CaPd2Ge2 in P4/nmm, no. 129 by r²SCAN -> mean atoms-in-molecules (AIM) charge on Ca 1.44 e, mean atoms-in-molecules (AIM) charge on Pd -0.73 e, mean atoms-in-molecules (AIM) charge on Ge 0.01 e
MnFeRu4Ga2 in P4/mmm, no. 123 by r²SCAN -> mean atoms-in-molecules (AIM) charge on Mn 0.76 e, mean atoms-in-molecules (AIM) charge on Fe 0.60 e, mean atoms-in-molecules (AIM) charge on Ru -0.55 e, mean atoms-in-molecules (AIM) charge on Ga 0.42 e
fairfieldite (Ca2Mn(PO4)2·2H2O) by r2SCAN+U -> mean atoms-in-molecules (AIM) charge on Ca 1.66 e, mean atoms-in-molecules (AIM) charge on Mn 1.61 e, mean atoms-in-molecules (AIM) charge on H 0.64 e, mean atoms-in-molecules (AIM) charge on P 3.86 e, mean atoms-in-molecules (AIM) charge on O -1.52 e
Sr2EuAmO6 in P21/c, no. 14 by r²SCAN -> mean atoms-in-molecules (AIM) charge on Sr 1.61 e, mean atoms-in-molecules (AIM) charge on Eu 2.04 e, mean atoms-in-molecules (AIM) charge on Am 2.40 e, mean atoms-in-molecules (AIM) charge on O -1.28 e
Ba3ScIr2O9 in P-3m1, no. 164 by r²SCAN -> mean atoms-in-molecules (AIM) charge on Ba 1.59 e, mean atoms-in-molecules (AIM) charge on Sc 2.07 e, mean atoms-in-molecules (AIM) charge on Ir 1.90 e, mean atoms-in-molecules (AIM) charge on O -1.18 e
Rb3PaF8 in I4/mmm, no. 139 by r²SCAN -> mean atoms-in-molecules (AIM) charge on Rb 0.92 e, mean atoms-in-molecules (AIM) charge on Pa 3.29 e, mean atoms-in-molecules (AIM) charge on F -0.76 e
Sr2IrIn8 in P4/mmm by r²SCAN -> mean atoms-in-molecules (AIM) charge on Sr 1.24 e, mean atoms-in-molecules (AIM) charge on Ir -1.37 e, mean atoms-in-molecules (AIM) charge on In -0.14 e
BaSr2CaCu in P4/mmm, no. 123 by r²SCAN -> mean atoms-in-molecules (AIM) charge on Ba 0.44 e, mean atoms-in-molecules (AIM) charge on Sr 0.92 e, mean atoms-in-molecules (AIM) charge on Ca 0.50 e, mean atoms-in-molecules (AIM) charge on Cu -2.58 e
C30H24Cl2N8O2 in P-1 by r2SCAN+rVV10 -> mean atoms-in-molecules (AIM) charge on C 0.26 e, mean atoms-in-molecules (AIM) charge on H 0.13 e, mean atoms-in-molecules (AIM) charge on O -0.75 e, mean atoms-in-molecules (AIM) charge on N -1.11 e, mean atoms-in-molecules (AIM) charge on Cl -0.26 e
Sr2BiSnO6 in P21/c by r²SCAN -> mean atoms-in-molecules (AIM) charge on Sr 1.63 e, mean atoms-in-molecules (AIM) charge on Bi 2.22 e, mean atoms-in-molecules (AIM) charge on Sn 2.51 e, mean atoms-in-molecules (AIM) charge on O -1.33 e
Ca3Si8P14 in P21/c, no. 14 by r²SCAN -> mean atoms-in-molecules (AIM) charge on Ca 1.50 e, mean atoms-in-molecules (AIM) charge on Si 1.82 e, mean atoms-in-molecules (AIM) charge on P -1.36 e
Cs4Ag3F10 in I4/mmm, no. 139 by r²SCAN -> mean atoms-in-molecules (AIM) charge on Cs 0.92 e, mean atoms-in-molecules (AIM) charge on Ag 1.20 e, mean atoms-in-molecules (AIM) charge on F -0.73 e
KTm2Cu3Se5 in Cmcm by r²SCAN -> mean atoms-in-molecules (AIM) charge on K 0.83 e, mean atoms-in-molecules (AIM) charge on Tm 1.87 e, mean atoms-in-molecules (AIM) charge on Cu 0.35 e, mean atoms-in-molecules (AIM) charge on Se -1.12 e
Ca2Ni3ZnSi4 in P-4m2 by r²SCAN -> mean atoms-in-molecules (AIM) charge on Ca 1.37 e, mean atoms-in-molecules (AIM) charge on Ni -0.75 e, mean atoms-in-molecules (AIM) charge on Zn -0.01 e, mean atoms-in-molecules (AIM) charge on Si -0.12 e
Sc4Fe2In5 in P2/m, no. 10 by r²SCAN -> mean atoms-in-molecules (AIM) charge on Sc 1.41 e, mean atoms-in-molecules (AIM) charge on Fe -1.14 e, mean atoms-in-molecules (AIM) charge on In -0.67 e
anti-Th3P4-type Yb4As3 by r2SCAN+rVV10 -> mean atoms-in-molecules (AIM) charge on Yb 1.41 e, mean atoms-in-molecules (AIM) charge on As -1.88 e
Rh(Se2O5)(SeO4) in Cc by r²SCAN -> mean atoms-in-molecules (AIM) charge on Rh 1.75 e, mean atoms-in-molecules (AIM) charge on Se 2.37 e, mean atoms-in-molecules (AIM) charge on O -0.99 e
Y2ScInN in P4/mmm by r²SCAN -> mean atoms-in-molecules (AIM) charge on Y 1.52 e, mean atoms-in-molecules (AIM) charge on Sc 1.42 e, mean atoms-in-molecules (AIM) charge on In -2.38 e, mean atoms-in-molecules (AIM) charge on N -2.10 e
Co3Ru in P-6m2, no. 187 by r²SCAN -> mean atoms-in-molecules (AIM) charge on Co 0.06 e, mean atoms-in-molecules (AIM) charge on Ru -0.17 e
Nb2CrRh9 in P4/mmm, no. 123 by r²SCAN -> mean atoms-in-molecules (AIM) charge on Nb 1.50 e, mean atoms-in-molecules (AIM) charge on Cr 1.02 e, mean atoms-in-molecules (AIM) charge on Rh -0.45 e
C13H9F4I2NOS in P21, no. 4 by r2SCAN+rVV10 -> mean atoms-in-molecules (AIM) charge on F -0.69 e
BaLaSe2 in R-3m, no. 166 by r2SCAN+rVV10 -> mean atoms-in-molecules (AIM) charge on Ba 1.29 e, mean atoms-in-molecules (AIM) charge on La 1.67 e, mean atoms-in-molecules (AIM) charge on Se -1.48 e
SrRhAs2 in Imm2, no. 44 by r²SCAN -> mean atoms-in-molecules (AIM) charge on Sr 1.40 e, mean atoms-in-molecules (AIM) charge on Rh -0.30 e, mean atoms-in-molecules (AIM) charge on As -0.55 e
NbPdGa in I4mm, no. 107 by r²SCAN -> mean atoms-in-molecules (AIM) charge on Nb 0.79 e, mean atoms-in-molecules (AIM) charge on Pd -0.79 e, mean atoms-in-molecules (AIM) charge on Ga 0.00 e
RbMnP2S7 in C2 by r2SCAN+rVV10 -> mean atoms-in-molecules (AIM) charge on Rb 0.86 e, mean atoms-in-molecules (AIM) charge on Mn 1.35 e, mean atoms-in-molecules (AIM) charge on P 1.69 e, mean atoms-in-molecules (AIM) charge on S -0.80 e
Li2Ta2O3F6 in P3121, no. 152 by r²SCAN -> mean atoms-in-molecules (AIM) charge on Li 0.92 e, mean atoms-in-molecules (AIM) charge on Ta 3.18 e, mean atoms-in-molecules (AIM) charge on O -1.18 e, mean atoms-in-molecules (AIM) charge on F -0.78 e
YThPd6 in P4/mmm, no. 123 by r²SCAN -> mean atoms-in-molecules (AIM) charge on Y 1.74 e, mean atoms-in-molecules (AIM) charge on Th 1.79 e, mean atoms-in-molecules (AIM) charge on Pd -0.59 e
Ta4NbMn in P4/mmm, no. 123 by r²SCAN -> mean atoms-in-molecules (AIM) charge on Ta 0.15 e, mean atoms-in-molecules (AIM) charge on Nb 0.06 e, mean atoms-in-molecules (AIM) charge on Mn -0.67 e
ordered Rb0.5Li0.5F in C2/c, no. 15 by r²SCAN -> mean atoms-in-molecules (AIM) charge on Rb 0.89 e, mean atoms-in-molecules (AIM) charge on Li 0.90 e, mean atoms-in-molecules (AIM) charge on F -0.90 e
TaCo9Al2 in P4/mmm, no. 123 by r²SCAN -> mean atoms-in-molecules (AIM) charge on Ta 1.18 e, mean atoms-in-molecules (AIM) charge on Co -0.55 e, mean atoms-in-molecules (AIM) charge on Al 1.90 e
KSr2USe5 in Immm by r2SCAN+rVV10 -> mean atoms-in-molecules (AIM) charge on K 0.87 e, mean atoms-in-molecules (AIM) charge on Sr 1.54 e, mean atoms-in-molecules (AIM) charge on U 1.97 e, mean atoms-in-molecules (AIM) charge on Se -1.18 e
Y4Ni3Ir in Pmm2, no. 25 by r²SCAN -> mean atoms-in-molecules (AIM) charge on Y 1.56 e, mean atoms-in-molecules (AIM) charge on Ni -1.39 e, mean atoms-in-molecules (AIM) charge on Ir -2.07 e